At the r²SCAN+rVV10 level, a surface W atom (bonded to 10 W, and to Br of the adsorbate; level with the adsorbate-free surface's top heavy atom; one of 6 alike) beside intact adsorbed HfBr4 on pristine W(110) (coverage 0.88 × 10¹⁴ cm⁻²) (remark: at best metastable, as a reacted form is lower) shows a shortest W–W bond length of 2.71 Å, an upper end of the W–W bond-length range of 3.17 Å and a W–Br bond length to the adsorbate of 2.86 Å.
According to HSE06 on r²SCAN geometries, an O atom (bonded to 3 In; 3.75 Å from the defect) at interstitial H (charge -1; as a hydroxyl; nearest metals Zn at 2.4 Å, In at 2.7 Å, In at 2.8 Å, Zn at 2.9 Å and In at 2.9 Å) in low-density non-crystalline InGaZnO4 (mass density 4.75 g/cm³) (remark: such values missed their lab check; a learned potential made the glass; metals trap two of the electrons, and in HSE06 such forms are almost never as stable as charge +1; includes a lasting rearrangement of the glass) has a ¹⁷O QCC (C_Q) of 5.40 MHz.
At the detailed balance with unit sticking on RPBE//rev-vdW-DF2 level, HN(CH3)2/Ir(111) (remark: the same calculation in rev-vdW-DF2 missed its lab check on binding energies) shows a log10 of the rate constant for desorption in s⁻¹ at 200 °C of 12.6, a log10 of the rate constant for desorption in s⁻¹ at 300 °C of 13.4 and a log10 of the rate constant for desorption in s⁻¹ at 400 °C of 13.9.
At the RPBE + transition-state theory with a kT/h prefactor level, a regular Si-O bond near the interface of SiO2 on Si(001) (0.7 Å into the amorphous SiO2 from interface 1, total charge 0, reaction: among the atoms of Si-O + H2, a step that breaks H-H and forms Si-H and O-H) (remark: one path at one site in one model; a more direct path may be much lower; not checked against measurements) shows a decadic logarithm of the forward rate constant in 1/s, corrected for zero-point energy, at 125 °C of -14.0, a decadic logarithm of the forward rate constant in 1/s, corrected for zero-point energy, at 400 °C of -2.8, a zero-point-corrected log10 of the reverse reaction rate in s⁻¹ at 125 °C of 6.0 and a zero-point-corrected log10 of the reverse reaction rate in s⁻¹ at 400 °C of 9.0.
According to ωB97M-V//ωB97X-D3(BJ), gaseous MoS2 (name: molybdenum disulfide) (remark: the singlet is spin-contaminated, so the true gap is probably about twice this) has a singlet energy relative to the triplet (without ZPE) of 0.28 eV.
According to CCSD(T)//ωB97X-D3(BJ), the gas-phase dissociative electron attachment e⁻ + SiMe3(OEt) → SiMe2(OEt) + CH3⁻ (remark: not checked against measurements) has a thermodynamic threshold energy at 0 K of 3.93 eV.
At the scalar-relativistic PBE0 level, a pair of neutral Co and Ta atoms in vacuum (lowest electronic state found, relative to the separated-atom limit) (remark: not checked against measurements; lacks spin-orbit coupling, which matters here) shows an interatomic potential at 1 Å of 124.9 eV, an interatomic potential at 1.1 Å of 72.71 eV, an interatomic potential at 1.2 Å of 41.62 eV, an interatomic potential at 1.3 Å of 22.94 eV, an interatomic potential at 1.4 Å of 11.96 eV and an interatomic potential at 1.5 Å of 5.652 eV.
At the transition-state theory on r²SCAN+rVV10 level, the reaction Mo(PhEt)2 → Mo(PhEt)* + PhEt (Mo(PhEt)2 = bis(ethylbenzene)molybdenum) on methylated amorphous SiO2 (a model of SiOCH), with 2.8 Si-CH3 and 1.4 OH per nm² (1.45 nm² cell, gas at 10 Pa) (remark: this method missed its lab check on sticking probabilities; a higher saddle may lie on the way; a lower path may exist; an approximate top, which may be no true saddle; one patch of a glass that a learned potential made; the saddle covers only part of the step; the saddle may be that of another motion; the slab may have a lower form; with estimated vibrations) shows a lg(A/s⁻¹) for the forward reaction of the adsorbed reactant, T = 250 °C of 13.3 and a lg(k/s⁻¹) for the reaction starting from the adsorbed state, 250 °C of -9.4.
According to r²SCAN on HSE06 geometries, the (Vac(Si)–O(C)) defect complex in 4H-SiC (P6_3mc) (4H polytype, charge +1, spin 3/2, on the hexagonal site of C and the quasi-cubic site of Si, about Cs symmetry, nucleus: C with 4 Si at 1.88 to 1.90 Å, 2.9 Å from the atom with the most spin, mean of 4 alike) (remark: a state with opposed spins is lower; not HSE06's ground state) has an atomic spin population (Voronoi partitioning) of 0.047 electrons.
According to r²SCAN, a Zn atom (bonded to 5 O; to 4 O without the defect; 2.51 Å from the defect) at interstitial H (charge +1; as a hydroxyl; nearest metals Zn at 2.4 Å, Zn at 2.5 Å, Zn at 2.6 Å, Zn at 2.8 Å and Zn at 2.9 Å) in amorphous mixed oxide of indium, gallium and zinc in the atomic proportions 1:3:6 (remark: not checked against measurements; a learned potential made the glass; includes a lasting rearrangement of the glass; without the cell's charged background, about 0.2 eV higher per unit of positive charge; with the core hole its sign may differ) has an initial-state Zn 1s core-level shift (CLS) from the mean Zn binding energy in the defect-free film of 0.11 eV and a Zn 1s BE shift (initial state only, same atom, defective minus pristine) of -0.48 eV.
At the transition-state theory on optB88-vdW//r²SCAN+rVV10 level, tetraisopropoxohafnium adsorbed on a full inhibitor layer of acetic acid (bound by AcOH + NH2* → C2H3O2* + NH3; 4.3 per nm²) on a-Si3N4 with an areal density of 4.3 per nm² for NH2 and 4.3 per nm² for NH (in-plane cell area 1.16 nm², pressure of the gas 10 Pa) (remark: not checked against measurements; crowded by its periodic images; one patch of a glass that a learned potential made; the slab has a lower form; with estimated vibrations) shows a log10 of the equilibrium site occupancy (fraction of sites) by the intact molecule at 250 °C, neglecting reactions of -6.6.
At the ωB97M-V//ωB97X-D3(BJ) level, the gas-phase dissociative ionization e⁻ + TiCl3(OEt) → TiCl3⁺ + OEt + 2 e⁻ (remark: not checked against measurements; a structure keeps a stray imaginary mode) shows a thermodynamic threshold energy at 0 K of 13.00 eV.